Simulation summary

We ran DFT-r2SCAN on a freestanding 1.72-nm-thick (111)-oriented thin film of ZrN (space group Fm-3m) (13 atomic planes, both outermost planes Zr, [10-1] transport at 300 K, from projections onto atom-centered spheres) (remark: magnetic here, unlike the bulk, perhaps spuriously; functionals differ widely on its moments) and found that its relative contribution of atomic layer 1 from the top (zirconium) to the ballistic conductance is 15.7 %, its relative contribution of atomic layer 2 from the top (nitrogen) to the ballistic conductance is 2.0 %, its relative contribution of atomic layer 3 from the top (zirconium) to the ballistic conductance is 7.5 %, its relative contribution of atomic layer 4 from the top (nitrogen) to the ballistic conductance is 2.4 %, its relative contribution of atomic layer 5 from the top (zirconium) to the ballistic conductance is 14.2 % and its relative contribution of atomic layer 6 from the top (nitrogen) to the ballistic conductance is 3.0 %.

We ran r2SCAN+rVV10 on the etch step (*N)Si(OH)3 + H2O(g) → *NH + Si(OH)4(g) (H2O breaking the last Si-N back bond; once the site has reacted with 2 H2O) on β-Si3N4(0001) with surface densities of 6.0 NH2/nm² and 6.0 NH/nm² (simulation cell with a 1.50 nm² cross-section parallel to the surface) and found that its new N–H bond length in the product is 1.01 Å.

We ran ωB97M-V//ωB97X-D3(BJ) on dissociative electron ionisation of an isolated MoO3 molecule giving neutral MoO2, O⁺ and 2 outgoing electrons (remark: not checked against measurements) and found that its thermochemical onset at 0 K is 19.49 eV.

When m-HfO2 (P21/c) (lattice-matched to the polar phase's (011) plane under +3% biaxial strain, in its own preferred orientation by energy) is calculated with DFT-PBEsol (remark: not checked against measurements), the ⟨ε^S⟩, static relative permittivity is 20.0, the static permittivity normal to the film (at fixed strain, with its long axis at about 45° to the film's normal, its twofold axis in the film's plane and the normal within its obtuse angle) is 20.6, the ⟨ε_∞⟩ is 5.17, the smallest principal component of the clamped static dielectric tensor is 16.6, the intermediate principal component of the static permittivity tensor (clamped) is 21.5 and the greatest principal value of the static relative permittivity tensor at zero strain change is 21.9.

When MoOF3 adsorbed on Mo(321) is calculated with detailed balance with unit sticking on optB88-vdW//rev-vdW-DF2 (remark: the same calculation in rev-vdW-DF2 missed its lab check on binding energies), the log10 of the desorption rate constant in s⁻¹ at 200 °C is -36.1, the log10 of the desorption rate constant in s⁻¹ at 300 °C is -26.4 and the log10 of the desorption rate constant in s⁻¹ at 400 °C is -19.6.

We ran ωB97M(2)//PBE0-D3(BJ) on the gas-phase reaction PtMe2(cod) + H2O → PtMe(OH)(cod) + CH4 (cod: 1,5-cyclooctadiene) (remark: not checked against measurements; the barrier from the reactants' complex may be much higher) and found that its H_TS − ΣH(separated reactants) at 298 K, one step is 128.4 kJ/mol.

When O bound to the C vacancy in Ti2AlC (space group P6_3/mmc) (nearest neighbors of O: 6 Ti) is calculated with DFT-r2SCAN (remark: not checked against measurements), the vacancy trapping energy of interstitial oxygen neglecting zero-point energy (positive when trapping is favorable) is 2.97 eV and the E_bind(O_i–vacancy) incl. ZPE (attraction positive) is 2.96 eV.

When I in place of one Si atom 2.7 Å below the Si-terminated IrSi(011) surface (axes b < a < c) is calculated with BEEF-vdW on rescaled rev-vdW-DF2 geometries (remark: the same calculation in rev-vdW-DF2 missed its lab check on pure metals; a whole plane shifted sideways, so it may depend on the slab's size; reference state: a whole plane shifted sideways, so it may depend on the slab's size), the energy of segregation from the corresponding site 4.5 Å deep to this site (negative if favorable) is 0.54 eV.

We ran harmonic transition-state theory on r2SCAN+rVV10//rev-vdW-DF2 on the reaction Mo(N(CH3)2)(NH)* → Mo(HN(CH3)2)N* on Mo/N-terminated β-Mo2N(001) (remark: the same calculation in rev-vdW-DF2 missed its lab check on barriers) and found that its log10 of the forward rate constant in s⁻¹ at 200 °C is -9.9, its log10 of the forward rate constant in s⁻¹ at 300 °C is -5.7 and its log10 of the forward rate constant in s⁻¹ at 400 °C is -2.7.

We ran r2SCAN+rVV10 on the etch step (*O)2TiF2 + H2O(g) → (*O)TiF2(OH) + *OH (H2O breaking the Ti-O back bond; once the site has reacted with 1 HF; Ti in place of the reacting Si atom; the site also has a dative bond to *OH) on α-cristobalite SiO2(101) at a single-silanol coverage of 4.9 groups/nm² (computational cell spanning 1.63 nm² in the surface plane) (remark: not checked against measurements) and found that its ΔE_ads prior to reaction (< 0 when bound) is -0.78 eV and its energy of the product state with respect to the non-interacting reactants is -0.02 eV.

We ran LAK on r2SCAN geometries on an O atom (bonded to 3 Ga; 2.89 Å from the defect) at an O vacancy holding one H (charge -1; as H on metal; the missing O was bonded to 2 In and 1 Ga; nearest metals Zn at 1.5 Å, In at 1.9 Å, Zn at 2.1 Å, Zn at 2.6 Å and Ga at 3.0 Å) in a-InGaZnO4 obtained at a quenching rate of 270 K ps⁻¹ (remark: such values missed their lab check; a learned potential made the glass; metals trap two of the electrons, and in HSE06 such forms are almost never as stable as charge +1; includes a lasting rearrangement of the glass; the sign means little, as η is near 1) and found that its ¹⁷O quadrupole coupling constant (C_Q) is -3.80 MHz.

We ran r2SCAN+rVV10 on a zero-bias junction of w-AlN(0001) with Al-terminated CoAl(001) on both sides (8 cation planes thick, CsCl-type CoAl strained to fit the film, abrupt single-domain model, at the interface that the polarization points away from) (remark: not checked against measurements) and found that its interfacial N–Al contact density (N in the film, Al in the electrode) is 12.0 per nm², its shortest distance from a film nitrogen atom to an electrode aluminum atom is 1.93 Å, its average N(film)–Al(electrode) contact distance is 2.02 Å, its 2D density of Al_film–Al_electrode contact pairs is 6.9 per nm², its minimum Al–Al contact distance across the film/electrode interface is 2.83 Å and its average aluminum–aluminum contact distance between the film and the electrode is 2.84 Å.

We ran RPBE on r2SCAN+rVV10 geometries on (0001)-oriented wurtzite AlN between shorted (111)-oriented palladium electrodes (film thickness 8 cation planes, face-centered cubic palladium strained in-plane to match the film, atomically sharp interfaces, single-domain state) (remark: not checked against measurements) and found that its electric field across the film thickness (negative when opposing the polarisation) is -2.1 MV/cm.

We ran DFT-r2SCAN on Si substituting for Al at a prismatic stacking fault (PSF) on (11-20) in AlN (space group P6_3mc) (shift vector 1/2[1-101], supercell charge +1) (remark: not checked against measurements) and found that its E_seg at the site nearest the fault plane, negative for binding is 0.093 eV and its minimum segregation energy among sites near the fault, negative if attractive is -0.173 eV.

When the reaction SiH3CH3(g) → SiH2CH3* + H* (dissociative adsorption) at two neighbouring atoms of a step's edge (bare Si and bare Si) on stepped (000-1) surface of 4H-SiC (bilayer step height), all other surface sites capped by H (cell cross-section 2.62 nm² parallel to the surface) is calculated with rev-vdW-DF2//r2SCAN+rVV10 (remark: r2SCAN+rVV10 missed its lab check on barriers; a barrierless path may exist; a spin crossing wasn't calculated; a structure isn't fully relaxed; its electronic state is in doubt), the saddle-point energy relative to the separated reactants is -0.34 eV.

We ran r2SCAN+rVV10 on wurtzite GaN with 16.7% Lu on the cation sublattice (cell and ions relaxed to zero stress, single Ga40Lu8N48 SQS cell) (remark: not checked against measurements) and found that its longitudinal acoustic velocity along c (open circuit) is 6.69 km s⁻¹.